Calculated properties

GeSi6 (space group C2) by HSEsol => magnetic moment 0.00 Bohr magnetons per atom
F<sub>2</sub>Ga<sub>4</sub>Mg<sub>4</sub>O<sub>18</sub>Sn<sub>2</sub>Zn<sub>5</sub> (space group I-4, no. 82) by r2SCAN meta-GGA => magnetic moment 0.00 Bohr magnetons per atom
HfO<sub>4</sub>Sn (space group P2<sub>1</sub>2<sub>1</sub>2, no. 18) by r2SCAN meta-GGA => magnetic moment 0.00 Bohr magnetons per atom
BaLa<sub>2</sub>Se<sub>4</sub> (space group I-42d, no. 122) by r2SCAN+rVV10 => magnetic moment 0.00 Bohr magnetons per atom
LaNO<sub>2</sub>Si (space group C2/c, no. 15) by r2SCAN meta-GGA => magnetic moment 0.00 Bohr magnetons per atom
CuMnO<sub>4</sub>Ti (space group Imma, no. 74) by r2SCAN+U => magnetic moment 0.00 Bohr magnetons per atom
Au<sub>5</sub>La<sub>2</sub>Pd<sub>12</sub> (space group R-3m, no. 166) by r2SCAN meta-GGA => magnetic moment 0.00 Bohr magnetons per atom
BaInMg (space group P4/nmm, no. 129) by r2SCAN meta-GGA => magnetic moment 0.00 Bohr magnetons per atom
ClLa<sub>2</sub>S<sub>6</sub>SrTa (space group P2<sub>1</sub>, no. 4) by r2SCAN meta-GGA => magnetic moment 0.00 Bohr magnetons per atom
AlGeO<sub>6</sub>Ta (space group Pbcn, no. 60) by r2SCAN meta-GGA => magnetic moment 0.00 Bohr magnetons per atom
FNb<sub>3</sub>O<sub>12</sub>P<sub>2</sub> (space group P2<sub>1</sub>/c, no. 14) by r2SCAN+rVV10 => magnetic moment 0.00 Bohr magnetons per atom
ScSi (space group Pnma) by r2SCAN meta-GGA => magnetic moment 0.00 Bohr magnetons per atom
GeNi<sub>3</sub>Zr<sub>4</sub> (space group Pm, no. 6) by DFT (PBEsol) => magnetic moment 0.00 Bohr magnetons per atom
HgAl2O4 (space group Fd-3m) by r2SCAN+rVV10 => magnetic moment 0.00 Bohr magnetons per atom
ordered Bi<sub>2</sub>Te<sub>0.5</sub>Se<sub>2.5</sub> (space group R-3m, no. 166) by r2SCAN+rVV10 => magnetic moment 0.00 Bohr magnetons per atom
O<sub>7</sub>SrTi<sub>3</sub> (space group Cmce, no. 64) by r2SCAN meta-GGA => magnetic moment 0.00 Bohr magnetons per atom
AuBGe<sub>30</sub>IrNi<sub>26</sub>Pt<sub>4</sub>Sb (space group Pm, no. 6) by r2SCAN meta-GGA => magnetic moment 0.00 Bohr magnetons per atom
CuMg<sub>6</sub>Ni<sub>11</sub>O<sub>18</sub> (space group P-1, no. 2) by r2SCAN+U => magnetic moment 0.03 Bohr magnetons per atom
Mg<sub>2</sub>Ni<sub>3</sub>Pt (space group R-3m, no. 166) by r2SCAN meta-GGA (remark: the magnetic order is undecided) => magnetic moment 0.17 Bohr magnetons per atom
AlPSi<sub>2</sub> (space group R3m, no. 160) by r2SCAN+rVV10 => magnetic moment 0.00 Bohr magnetons per atom
B<sub>12</sub>In<sub>2</sub>Ti<sub>7</sub> (space group Immm, no. 71) by DFT (PBEsol) => magnetic moment 0.00 Bohr magnetons per atom
Ni<sub>3</sub>O<sub>8</sub>Rh<sub>3</sub> (space group P4<sub>3</sub>32, no. 212) by r2SCAN meta-GGA (remark: the magnetic order is undecided) => magnetic moment 0.21 Bohr magnetons per atom
B<sub>12</sub>Ba<sub>3</sub>Se<sub>2</sub> (space group I4/mmm, no. 139) by r2SCAN meta-GGA => magnetic moment 0.00 Bohr magnetons per atom
GaLiMg<sub>2</sub>N<sub>4</sub>Sr<sub>2</sub> (space group C2/m, no. 12) by r2SCAN meta-GGA => magnetic moment 0.00 Bohr magnetons per atom
Cs2Ni15Ir3In16Sb4 (space group R3m) by r2SCAN+rVV10 (remark: the magnetic order is undecided) => magnetic moment 0.03 Bohr magnetons per atom
Ag<sub>2</sub>SbSe<sub>4</sub>Ti (space group Imma, no. 74) by r2SCAN+rVV10 (remark: the magnetic order is undecided) => magnetic moment 0.12 Bohr magnetons per atom
SrSO4 (space group P21/c) by r2SCAN meta-GGA => magnetic moment 0.00 Bohr magnetons per atom
Pt<sub>2</sub>Sn<sub>3</sub>Zr (space group P-4m2, no. 115) by r2SCAN+rVV10 => magnetic moment 0.00 Bohr magnetons per atom
Bi<sub>4</sub>LiS<sub>7</sub> (space group P-3m1, no. 164) by r2SCAN+rVV10 => magnetic moment 0.00 Bohr magnetons per atom
LiO<sub>8</sub>Ti<sub>5</sub> (space group C2/m, no. 12) by r2SCAN meta-GGA (remark: the magnetic order is undecided) => magnetic moment 0.09 Bohr magnetons per atom
thallium selenate (Tl<sub>2</sub>SeO<sub>4</sub>) (space group Pnma, no. 62) by r2SCAN meta-GGA => magnetic moment 0.00 Bohr magnetons per atom
B1 magnesium sulfide by r2SCAN meta-GGA => magnetic moment 0.00 Bohr magnetons per atom